Simulation summary

Rb2MnOsH6 [P-3m1] by r2SCAN+rVV10 => maximum on-site magnetic moment 3.88 Bohr magnetons, Js 0.00 T, energy gain of the FM state over the most stable alternative spin configuration -1 meV per magnetic atom
WIBr₂ [#38] by HSE06+D3 => maximum on-site magnetic moment 1.46 Bohr magnetons, Js 0.00 T, energy gain of the FM state over the most stable alternative spin configuration -98 meV per magnetic atom
OsAlSr₂O₆ [#65] by r2SCAN => maximum on-site magnetic moment 1.09 Bohr magnetons, Js 0.00 T, energy gain of the FM state over the most stable alternative spin configuration -343 meV per magnetic atom
FeMnB [#127] by r2SCAN => maximum on-site magnetic moment 2.75 Bohr magnetons, magnitude of the spin polarization at the Fermi level 21 %, energy gain of the FM state over the most stable alternative spin configuration 52 meV per magnetic atom
Co₃Fe₂VH₃ [#157] by r2SCAN => maximum on-site magnetic moment 2.44 Bohr magnetons, Js 1.17 T, magnitude of the spin polarization at the Fermi level 31 %
Ni₅Y [#216] by PBE => maximum on-site magnetic moment 0.58 Bohr magnetons, Js 0.24 T, magnitude of the spin polarization at the Fermi level 40 %, energy gain of the FM state over the most stable alternative spin configuration 3 meV per magnetic atom
MnCoGeSi [P21] by r2SCAN (remark: the magnetic order is undecided) => maximum on-site magnetic moment 2.35 Bohr magnetons, Js 0.00 T, magnitude of the spin polarization at the Fermi level 0.0 %, energy gain of the FM state over the most stable alternative spin configuration -1.4 meV per magnetic atom
UO₂ [#64] by r2SCAN => maximum on-site magnetic moment 1.70 Bohr magnetons, Js 0.57 T, energy gain of the FM state over the most stable alternative spin configuration 3 meV per magnetic atom [observed: UO2 (Fm-3m): ordered moment = 1.82 μB (for U, neutron diffraction)]
AlNiCdO₄ [#15] by r2SCAN+U => maximum on-site magnetic moment 1.04 Bohr magnetons, Js 0.00 T, energy gain of the FM state over the most stable alternative spin configuration -2 meV per magnetic atom
Mn₂Li₁₁O₇ [#1] by PBE => maximum on-site magnetic moment 3.37 Bohr magnetons, Js 0.00 T, energy gain of the FM state over the most stable alternative spin configuration -29 meV per magnetic atom
CrMnNaF₆ [#148] by PBE => maximum on-site magnetic moment 4.07 Bohr magnetons, Js 0.00 T [observed: CrMnNaF6 (phase not stated): saturation moment per atom = 0.67 μB (4.2 K)]
CrNa₂As [#63] by r2SCAN => maximum on-site magnetic moment 3.63 Bohr magnetons, Js 0.00 T, energy gain of the FM state over the most stable alternative spin configuration -231 meV per magnetic atom
Mn₃Ni₂F₁₀ [#12] by r2SCAN+U => maximum on-site magnetic moment 4.26 Bohr magnetons, Js 0.71 T, energy gain of the FM state over the most stable alternative spin configuration -30 meV per magnetic atom
Li3Eu3SbAs2 [P-62m] by PBE => maximum on-site magnetic moment 6.81 Bohr magnetons, Js 1.16 T, magnitude of the spin polarization at the Fermi level 100 %, energy gain of the FM state over the most stable alternative spin configuration 17 meV per magnetic atom
WCoN₂ [#186] by r2SCAN => maximum on-site magnetic moment 2.14 Bohr magnetons, Js 0.00 T, magnitude of the spin polarization at the Fermi level 0.0 %, energy gain of the FM state over the most stable alternative spin configuration -9 meV per magnetic atom
Cs2NiSe2 [P-1] by r2SCAN+rVV10 => maximum on-site magnetic moment 1.27 Bohr magnetons, Js 0.00 T, energy gain of the FM state over the most stable alternative spin configuration -19.2 meV per magnetic atom
FeCaGeO₅ [#15] by r2SCAN => maximum on-site magnetic moment 3.02 Bohr magnetons, Js 0.00 T, energy gain of the FM state over the most stable alternative spin configuration -33 meV per magnetic atom
CrSrHO₂ [#131] by r2SCAN+rVV10 => maximum on-site magnetic moment 2.19 Bohr magnetons, Js 0.00 T, energy gain of the FM state over the most stable alternative spin configuration -167 meV per magnetic atom
ReMn₃N₄ [#63] by r2SCAN => maximum on-site magnetic moment 3.37 Bohr magnetons, Js 0.00 T, magnitude of the spin polarization at the Fermi level 0.0 %, energy gain of the FM state over the most stable alternative spin configuration -293 meV per magnetic atom
Co₄ThB [#191] by r2SCAN (remark: the magnetic order is undecided) => maximum on-site magnetic moment 1.80 Bohr magnetons, Js 0.52 T, magnitude of the spin polarization at the Fermi level 55 %, energy gain of the FM state over the most stable alternative spin configuration 4 meV per magnetic atom
Mn3SbO6 [R3] by r2SCAN+U => maximum on-site magnetic moment 4.18 Bohr magnetons, Js 0.41 T, magnitude of the spin polarization at the Fermi level 100 %, energy gain of the FM state over the most stable alternative spin configuration -19 meV per magnetic atom
GaGd₂RbS₅ [#140] by r2SCAN+rVV10 => maximum on-site magnetic moment 6.97 Bohr magnetons, Js 0.00 T, energy gain of the FM state over the most stable alternative spin configuration -2 meV per magnetic atom
V₂P₂O₇ [#12] by r2SCAN+rVV10 => maximum on-site magnetic moment 2.22 Bohr magnetons, Js 0.00 T, energy gain of the FM state over the most stable alternative spin configuration -36 meV per magnetic atom
Cu₂CsF₇ [#13] by r2SCAN => maximum on-site magnetic moment 1.10 Bohr magnetons, Js 0.00 T, energy gain of the FM state over the most stable alternative spin configuration -206 meV per magnetic atom